Calculated properties

Cs2MnCrS4 [Imm2]
functional: DFT (r2SCAN)
maximum magnetic moment on an individual atom: 3.92 μ_B
saturation magnetic polarisation J$_{s}$: 0.14 T
energy by which FM order is favored over the best competing order: -82 meV per magnetic atom

orthorhombic V$_{2}$K$_{2}$HCl$_{5}$ [No. 38]
functional: r²SCAN+rVV10
maximum magnetic moment on an individual atom: 1.84 μ_B
saturation magnetic polarisation J$_{s}$: 0.00 T
energy by which FM order is favored over the best competing order: -240 meV per magnetic atom

triclinic SnCuF$_{6}$ [No. 2]
functional: DFT (r2SCAN)
remark: the magnetic order is undecided
maximum magnetic moment on an individual atom: 0.80 μ_B
saturation magnetic polarisation J$_{s}$: 0.11 T

cubic CrCo$_{2}$Si [No. 225]
functional: DFT-PBE
maximum magnetic moment on an individual atom: 1.94 μ_B
saturation magnetic polarisation J$_{s}$: 1.04 T
magnitude of the spin polarisation P at the Fermi energy: 100 %
energy by which FM order is favored over the best competing order: 89 meV per magnetic atom

tetragonal CrLiNaAs [No. 129]
functional: DFT (r2SCAN)
maximum magnetic moment on an individual atom: 3.93 μ_B
saturation magnetic polarisation J$_{s}$: 0.00 T
energy by which FM order is favored over the best competing order: -368 meV per magnetic atom

tetragonal TaMnKCl$_{7}$ [No. 131]
functional: r²SCAN+rVV10
maximum magnetic moment on an individual atom: 4.32 μ_B
saturation magnetic polarisation J$_{s}$: 0.00 T
energy by which FM order is favored over the best competing order: -13 meV per magnetic atom

monoclinic VMnCuO$_{5}$ [No. 15]
functional: DFT (r2SCAN)
maximum magnetic moment on an individual atom: 3.04 μ_B
saturation magnetic polarisation J$_{s}$: 0.00 T
energy by which FM order is favored over the best competing order: -19 meV per magnetic atom

orthorhombic Eu$_{2}$Si [No. 62]
functional: DFT (r2SCAN)
maximum magnetic moment on an individual atom: 6.88 μ_B
saturation magnetic polarisation J$_{s}$: 1.86 T
magnitude of the spin polarisation P at the Fermi energy: 100 %
energy by which FM order is favored over the best competing order: 16 meV per magnetic atom